First-principles data

K2SeBr6 (space group Fm-3m, No. 225), uniaxial [110] strain of +1%
functional: MACE-MPA-0+D3(BJ) (machine-learned potential)
energy relative to the unstrained cell: 0.183 meV/atom
uniaxial stress, positive in tension: 0.177 GPa

Cs3Cl2Br (space group Immm, No. 71), [100] axis strained by -3.6%, remaining dimensions unchanged
functional: DFT-PBE
energy relative to the unstrained cell: 4.517 meV/atom
uniaxial stress, positive in tension: -0.763 GPa

Hg2Zn5S6Te (space group R3m), +2% biaxial strain in the (0001) plane
functional: Stillinger-Weber (force field)
energy relative to the unstrained cell: 9.263 meV/atom
mean in-plane stress, positive in tension: 3.203 GPa

WMo3S5Se3 (space group Pm, No. 6), uniaxial [010] strain of +3%
functional: PET-OMat-S+D3(BJ) (machine-learned potential)
energy relative to the unstrained cell: 8.850 meV/atom
uniaxial stress, positive in tension: 4.979 GPa

cubic Ag2O (space group Pn-3m), -1.5% biaxial strain in the (001) plane
functional: DFT-PBEsol
energy relative to the unstrained cell: 0.103 meV/atom
mean in-plane stress, positive in tension: -0.076 GPa

PbSiGe2 (space group P3m1, No. 156), biaxial ε_∥ = +1.5%, (0001) plane
functional: DFT-r2SCAN
remark: doubtful: it includes the strain energy of another functional's geometry
energy relative to the unstrained cell: 9.194 meV/atom

HfZr2SnO8 (space group Amm2, No. 38), biaxial ε_∥ = -0.5%, (010) plane
functional: CHGNet 0.3.0 (machine-learned potential)
energy relative to the unstrained cell: 0.315 meV/atom
mean in-plane stress, positive in tension: -0.928 GPa

fluorite-type NiSi2, uniaxial [111] strain of +1%
functional: GFN1-xTB (tight binding)
energy relative to the unstrained cell: 0.014 meV/atom
uniaxial stress, positive in tension: 0.186 GPa

ordered Cs0.5Rb0.5I4 (space group Pc, No. 7), biaxial ε_∥ = -2%, (001) plane
functional: PET-MAD-S 1.6 (machine-learned potential)
energy relative to the unstrained cell: 1.771 meV/atom
mean in-plane stress, positive in tension: -0.328 GPa

CdZnSeTe (space group Pmm2, No. 25), biaxial ε_∥ = -2%, (001) plane
functional: PET-MAD-S 1.6 (machine-learned potential)
energy relative to the unstrained cell: 3.928 meV/atom
mean in-plane stress, positive in tension: -1.131 GPa

Fe2GaSb (space group P2_1, No. 4), -2.4% equibiaxial strain in (001), other strain components zero
functional: DFT-PBE
remark: doubtful
energy relative to the unstrained cell: 15.52 meV/atom

ordered MoS0.5Se1.5, atomically thin sheet, uniaxial Δa/a_0 = +3%, with a the shortest lattice vector
functional: MACE-MPA-0 (machine-learned potential)
energy relative to the unstrained cell: 8.731 meV/atom
uniaxial stress, positive in tension: 2.834 N/m